First-principles data

monoclinic YScGeO5 in C2/c by B3PW91 → theoretical band gap 5.62 eV
rhombohedral Co2NiIn2 in R3m by PBEsol → bulk modulus 130 GPa
orthorhombic Lu2S2Se in Immm by PET-MAD-S 1.6 (machine-learned potential) → lowest optical phonon at the zone centre (negative if imaginary) 55.12 cm⁻¹
Nb3Rh in Pm-3n by HSE06 → lowest optical phonon at the zone centre (negative if imaginary) 112.4 cm⁻¹
rhombohedral InGaS2 in R3m by rev-vdW-DF2 → formation energy -0.64 eV per atom
hexagonal K2AgAuTe2 in P-6m2 by PBEsol → volume 30.8 Å³ per atom
tetragonal GdSc4 in I4/mmm by PBEsol → magnetic moment 0.00 μB per atom
orthorhombic Hf2TaNbGe2 in Immm by WC → density of states within about 0.4 eV of the Fermi level 0.489 states/eV per atom
tetragonal In5AsSb4 in I-4m2 by TASK → theoretical smallest direct gap 0.222 eV
Y3ScCu4 in P4/mmm by PBEsol (remark: without LO-TO splitting) → highest zone-center phonon 218 cm⁻¹
rhombohedral Hg4ZnS3Se2 in R3m by r2SCAN+SOC → formation energy -0.38 eV per atom
orthorhombic TaMoIr2 in Cmmm by PBEsol (remark: without LO-TO splitting) → highest zone-center phonon 221 cm⁻¹
cubic HfTiFe4 in F-43m by HSE06 (remark: doubtful) → theoretical band gap 0.00 eV
Ru in R-3m by HSE06 → theoretical band gap 0.00 eV; vs experimental value: Ru (hexagonal, P63/mmc): band gap = 0 eV (a metal, no gap)
CaCd2Zn2Te5 in R3m, +0.75% uniaxial strain along [0001] by HSE06 → theoretical smallest direct gap 1.552 eV, energy relative to the unstrained cell 0.351 meV/atom, uniaxial stress, positive in tension 0.439 GPa
trigonal RbMoSeO6 in P312 by PBEsol+DMFT → largest lasting moment of a d shell in the paramagnet 0.219 μB, largest instantaneous moment of a d shell 1.583 μB, mass enhancement of the quasiparticles 1.238